Computed values

The reaction Ti* + NH3(g) → Ti(NH3)* at a top Ti atom (originally bonded to 4 O and 2 F) on fluorinated anatase TiO2(101), with 10.3 F per nm² (1.16 nm² cell) was studied in r²SCAN+rVV10 (remark: not checked against measurements), where its reaction energy of the ligand's uptake equals -0.77 eV.

Within HSE06-D3(BJ)//r²SCAN+rVV10, the reaction Ba* + CO(g) → Ba(CO)* at a top Ba atom (originally bonded to 7 F) on BaF2 (111) surface (1.48 nm² surface cell) (remark: not checked against measurements) is found to have a reaction energy of the ligand's uptake of -0.21 eV.

Within rev-vdW-DF2//r²SCAN+rVV10, the reaction Al(acac)2* + F* + Sn(acac)2(g) → Al(acac)3* + SnF(acac)(g) at a top Al atom (originally bonded to 6 F) on α-AlF3(01-12) at its sixfold-coordinated site (1.92 nm² surface cell) (remark: not checked against measurements; a state may be metastable; crowded by its periodic images) is found to have a reaction energy of the ligand's uptake of 0.57 eV.

Within HSE06-D3(BJ)//r²SCAN+rVV10, the reaction Sn(SCH3)* + CH3SH(g) → Sn(SCH3)2* + H* (on O) at a top Sn atom (originally bonded to 5 O) on bare rutile SnO2(110) (1.29 nm² cell) (remark: not checked against measurements; a state may be metastable; sensitive to the slab's thickness) is found to have a reaction energy of the ligand's uptake of -0.53 eV.

Within HSE06-D3(BJ)//r²SCAN+rVV10, the reaction In* + F* + iPrOH(g) → In(OiPr)* + HF(g) at a top In atom (originally bonded to 3 O and 3 F) on fluorinated (111) facet of bixbyite In2O3 carrying 3.4 F per square nanometre (1.78 nm² surface cell) (remark: not checked against measurements) is found to have a reaction energy of the ligand's uptake of -0.27 eV.

Within r²SCAN+rVV10, the reaction Pd* + Cl* + H2(g) → PdH* + HCl(g) at a top Pd atom (originally bonded to 4 Cl) on α-PdCl2(110) slab (1.55 nm² surface cell) (remark: not checked against measurements) is found to have a reaction energy of the ligand's uptake of 0.94 eV.

The reaction Co* + N2H4(g) → Co(N2H4)* at a top Co atom (originally bonded to 5 Cl) on CoCl2 (10-14) surface (1.49 nm² surface cell) was studied in HSE06-D3(BJ)//r²SCAN+rVV10 (remark: not checked against measurements), where its reaction energy of the ligand's uptake equals -1.14 eV.

The reaction ZrI3* + F* + HI(g) → ZrI4* + HF(g) at the added Zr atom (originally bonded to 6 F) on β-ZrF4(100) plus one ZrF4 formula unit (1.54 nm² surface cell) was studied in rev-vdW-DF2//r²SCAN+rVV10 (remark: not checked against measurements), where its reaction energy of the ligand's uptake equals 0.78 eV.

Within ωB97M-V//r²SCAN+rVV10, the reaction Al* + F* + CH4(g) → Al(CH3)* + HF(g) at a top Al atom (originally bonded to 3 F and 3 O) on fluorinated α-Al2O3(0001) with 10.2×10¹⁴ F/cm² (for a reconstructed variant of the surface, lateral cell area 1.37 nm²) (remark: not checked against measurements; a state may be metastable; the surface has many rebuilt forms, and lower ones may exist) is found to have a reaction energy of the ligand's uptake of 1.94 eV.

The reaction Sc(dmae)2* + F* + Hdmae(g) → Sc(dmae)3* + HF(g) (dmae = 2-dimethylaminoethoxide) at a top Sc atom (originally bonded to 5 F) on ScF3(100), fivefold site (1.62 nm² surface cell) was studied in r²SCAN+rVV10 (remark: not checked against measurements; a state may be metastable; crowded by its periodic images; includes a rearrangement of the surface), where its reaction energy of the ligand's uptake equals -0.42 eV.

Within RPBE//r²SCAN+rVV10, the reaction Mg(THF)* + THF(g) → Mg(THF)2* at a top Mg atom (originally bonded to 5 F) on MgF2 (110) surface (1.58 nm² surface cell) (remark: not checked against measurements; a state may be metastable) is found to have a reaction energy of the ligand's uptake of 0.91 eV.

Within r²SCAN+rVV10, the reaction Zr(HCOO)* + F* + HCOOH(g) → Zr(HCOO)2* + HF(g) at a top Zr atom (originally bonded to 6 F; already out on the surface, 6.4 Å from its lattice site) on fluorinated monoclinic ZrO2(-111), with 18.0 F per nm² (in a rebuilt form of the surface, 1.33 nm² cell) (remark: not checked against measurements; includes a rearrangement of the surface; the surface has many rebuilt forms, and lower ones may exist; the surface is metastable, as it has a lower form) is found to have a reaction energy of the ligand's uptake of -0.36 eV.

Within RPBE//r²SCAN+rVV10, the reaction Y(HCOO)* + F* + HCOOH(g) → Y(HCOO)2* + HF(g) at a top Y atom (originally bonded to 8 F) on YF3 (010) surface (1.66 nm² surface cell) (remark: not checked against measurements) is found to have a reaction energy of the ligand's uptake of 0.37 eV.

The reaction Ga* + F* + HCOOH(g) → Ga(HCOO)* + HF(g) at the added Ga atom (originally bonded to 6 F) on GaF3(01-12) with a single GaF3 unit added (2.01 nm² surface cell) was studied in ωB97M-V//r²SCAN+rVV10 (remark: not checked against measurements; a state may be metastable), where its reaction energy of the ligand's uptake equals -0.68 eV.

The reaction Ge(HCOO)3* + HCOOH(g) → Ge(HCOO)4* + H* (on O) at a top Ge atom (originally bonded to 5 O) on bare rutile GeO2(110) (1.43 nm² cell) was studied in ωB97M-V//r²SCAN+rVV10 (remark: not checked against measurements; a state may be metastable; sensitive to the slab's thickness), where its reaction energy of the ligand's uptake equals -0.44 eV.

Within rev-vdW-DF2//r²SCAN+rVV10, the reaction Zr(HCOO)2* + F* + HCOOH(g) → Zr(HCOO)3* + HF(g) at a top Zr atom (originally bonded to 6 F) on β-ZrF4(-111) (1.80 nm² cell) (remark: not checked against measurements) is found to have a reaction energy of the ligand's uptake of -0.06 eV.

Within HSE06-D3(BJ)//r²SCAN+rVV10, the reaction Ga(dmae)* + Cl* + Hdmae(g) → Ga(dmae)2* + HCl(g) (dmae = 2-dimethylaminoethoxide) at a top Ga atom (originally bonded to 3 N and 2 Cl) on GaN(0001) with 3 Cl per 4 outermost Ga atoms (1.05 nm² surface cell) (remark: not checked against measurements; a state may be metastable; crowded by its periodic images; the polar slab has an unscreened field) is found to have a reaction energy of the ligand's uptake of 0.55 eV.

Within ωB97M-V//r²SCAN+rVV10, the reaction Sr(OCH3)* + F* + CH3OH(g) → Sr(OCH3)2* + HF(g) at a top Sr atom (originally bonded to 7 F) on SrF2 (111) surface (1.29 nm² surface cell) (remark: not checked against measurements) is found to have a reaction energy of the ligand's uptake of 0.87 eV.

Within rev-vdW-DF2//r²SCAN+rVV10, the reaction La* + Cl* + H2(g) → LaH* + HCl(g) at a top La atom (originally bonded to 8 Cl) on LaCl3 (10-10) surface (1.96 nm² surface cell) (remark: not checked against measurements) is found to have a reaction energy of the ligand's uptake of 2.24 eV.

The reaction Cu* + Cl* + H2O(g) → Cu(OH)* + HCl(g) at a top Cu atom (originally bonded to 4 Cl) on CuCl2(001) (1.67 nm² cell) was studied in rev-vdW-DF2//r²SCAN+rVV10 (remark: not checked against measurements; a lower magnetic state may exist; its electronic state is in doubt), where its reaction energy of the ligand's uptake equals 0.49 eV.